{"formula": "Al(N(CH₃)₂)F₂ on an Al-terminated D0₂₃-ZrAl₃(110) slab", "xc": "rev-vdW-DF2", "length of the longest Al-F bond within the adsorbed species [Å]": 1.86}
{"formula": "the gas-phase protolysis HfFI3 + HI → HfI4 + HF", "xc": "transition-state theory with Eckart tunneling on r²SCAN-D4//ωB97X-D3(BJ)", "remark": "the same calculation in ωB97M-V missed its lab check on rates", "base-10 logarithm of the limiting high-pressure rate constant k∞ in cm³ molecule⁻¹ s⁻¹ at 100 °C": -19.4, "base-10 logarithm of the limiting high-pressure rate constant k∞ in cm³ molecule⁻¹ s⁻¹ at 200 °C": -18.2, "base-10 logarithm of the limiting high-pressure rate constant k∞ in cm³ molecule⁻¹ s⁻¹ at 300 °C": -17.5, "base-10 logarithm of the limiting high-pressure rate constant k∞ in cm³ molecule⁻¹ s⁻¹ at 400 °C": -16.9}
{"formula": "single antimony adatom at the B-type step edge, with its triangular microfacet, on titanium (0001)", "xc": "transition-state theory on PBEsol", "remark": "the same calculation in r2SCAN+rVV10 missed its lab check on barriers; the program warned about an electronic state; only a scale, as the barrier is under 3 kT", "hop frequency per pathway on the terrace at 100 °C [s⁻¹]": 1.1e+11, "hop frequency per pathway on the terrace at 250 °C [s⁻¹]": 2.5e+11, "hop frequency per pathway on the terrace at 400 °C [s⁻¹]": 3.9e+11}
{"formula": "(NH₂ + H)/Si(100)-(2×1) with one pair on every dimer and all pairs oriented alike along the row", "case": "band of the antisymmetric Si-C stretch of CH3 bonded to Si (mixed with the rock of CH3 bonded to Si; 2 modes per cell) at the reacting site after the step N-H* + SiMe3(NMe2) → N-SiMe3* + HNMe2, in-plane cell area of 1.2 nm²", "xc": "r²SCAN+rVV10", "remark": "the product may have lower forms", "share of the assigned vibration in the band [%]": 62}
{"formula": "In-Ga-Zn oxide (amorphous, 1:1:2 metal atomic ratio)", "case": "O atom (of those within 4 Å) whose 1s level changes most at an O vacancy (charge 0)", "xc": "r²SCAN with half a core hole", "remark": "such values missed their lab check; a learned potential made the glass; some sites may ionize in a larger cell; some sites aren't minima in HSE06; some sites include a lasting rearrangement of the glass", "site-averaged O K-edge XANES onset energy (3 sites with 1 In, 1 Ga, and 1 Zn nearest neighbors, 0.25 Mb cross-section criterion, 1 eV broadening, energy scale aligned with the measured ZnO peak) [eV]": 531.59, "site-averaged O K-edge XANES onset energy (7 sites with 1 In, 1 Ga, and 2 Zn nearest neighbors, 0.25 Mb cross-section criterion, 1 eV broadening, energy scale aligned with the measured ZnO peak) [eV]": 531.83, "⟨E_onset⟩ of O K-edge XAS over the 3 sites bound to 1 In and 3 Zn (σ = 0.25 Mb, 1 eV smearing, energy scale set by the measured ZnO peak) [eV]": 531.68, "32-site mean of the normalised first moment M1/M0 of the O K-edge XAS (528–548 eV integration window, 1 eV broadening, calibrated against the measured ZnO peak) [eV]": 538.72, "centre of gravity of the oxygen K-edge X-ray absorption from 528 to 548 eV, with 1 eV broadening and the energy scale set by the measured ZnO peak, smallest of 32 site values [eV]": 538.15, "center of gravity of the O K-edge absorption spectrum between 528 and 548 eV (broadened by 1 eV, calibrated against the measured peak of ZnO, highest of 32 sites) [eV]": 539.39}
{"formula": "alpha-quartz SiO2", "sg": "P3221", "case": "Hg on Si's site, charge -1, spin 1/2, about C2 symmetry, nucleus: O with 2 Si at 1.62 to 1.63 Å, 4.41 Å from the atom with the most spin, mean of 2 alike", "xc": "DD-PBE0 on HSE06 geometries", "isotropic hyperfine parameter a for ¹⁷O [MHz]": -0.97, "anisotropic part b of the ¹⁷O hyperfine interaction (A∥ = a_iso + 2b) [MHz]": -2.26, "CQ(¹⁷O) [MHz]": -5.05, "site spin magnetisation (Voronoi-cell integration) [electrons]": 0.011}
{"formula": "NbB2", "sg": "P6/mmm", "case": "Au migration by the vacancy mechanism, on Nb's site, paired with a vacancy of Nb", "xc": "optB86b-vdW on r²SCAN geometries", "remark": "the same calculation in r2SCAN missed its lab check", "diffusion activation energy at constant vacancy concentration [eV]": 4.74}
{"formula": "additional beryllium atom in the amorphous TaB₂ matrix", "case": "initially placed in the largest voids and relaxed, averaged over sites", "xc": "PBEsol on r²SCAN geometries", "remark": "not checked against measurements; a learned potential made the glass", "solution energy referenced to bulk Be [eV]": -0.29}
{"formula": "corundum (aluminum(III) oxide)", "case": "Cl-Si pair (ClO–SiAl), charge +1, spin 1/2, about C1 symmetry, nucleus: O with 1 Si at 1.72 Å and 3 Al at 1.89 to 2.15 Å, 1.72 Å from the atom with the most spin", "xc": "PBEsol on HSE06 geometries", "remark": "this charge is never the stable one", "isotropic hyperfine parameter a for ¹⁷O [MHz]": -73.2, "anisotropic part b of the ¹⁷O hyperfine interaction (A∥ = a_iso + 2b) [MHz]": -6.61, "site spin magnetisation (Voronoi-cell integration) [electrons]": 0.045}
{"formula": "amorphous Ga-Zn oxide (Ga:Zn = 2:1)", "case": "Zn atom (neighbours O at 1.90, 2.01, 2.06 and 2.11 Å; nearest metal Ga at 2.73 Å; 2.24 Å from the defect) at an O vacancy (charge +1; the missing O was bonded to 2 Ga and 1 Zn; nearest metals Ga at 1.9 Å, Zn at 2.2 Å, Ga at 2.7 Å, Ga at 3.1 Å and Ga at 3.3 Å)", "xc": "DFT (r2SCAN)", "remark": "not checked against measurements; a learned potential made the glass; the isotropic part lacks core polarization; this form is never the stable one in HSE06", "isotropic HFCC of ⁶⁷Zn [MHz]": 14.6, "principal ⁶⁷Zn HFCC (smallest in magnitude) [MHz]": 12.9, "intermediate-magnitude ⁶⁷Zn A-tensor principal component [MHz]": 14.4, "zinc-67 principal hyperfine parameter A of largest magnitude [MHz]": 16.4}
{"formula": "bare aluminum (111) substrate", "case": "band of the symmetric C-H stretch of CH3 bonded to Si (3 modes per cell) at the reacting site before the step SiMe3* → SiMe2* + Me* (earlier: SiMe3(NMe2) dissociates at its bond to NMe2), in-plane cell area of 1.1 nm²", "xc": "r²SCAN+rVV10", "remark": "such values missed their lab check in r2SCAN+rVV10", "intensity-weighted average harmonic wavenumber [cm⁻¹]": 3001, "ν_anh (Morse estimate) [cm⁻¹]": 2870, "harmonic frequency of the deuterated isotopologue (D replacing H) [cm⁻¹]": 2155}
{"formula": "non-polar Pbcn phase of Hf₀.₅Zr₀.₅O₂ with 3.12% of the cations replaced by Ca and 6.25% by Ta", "case": "cell and ions relaxed to zero stress, single Zr₁₅Hf₁₄Ta₂CaO₆₄ SQS cell", "xc": "DFT (r2SCAN)", "remark": "not checked against measurements", "shortest pseudocubic lattice parameter [Å]": 4.940, "middle pseudocubic lattice parameter [Å]": 5.232, "pseudocubic long-axis length [Å]": 5.744}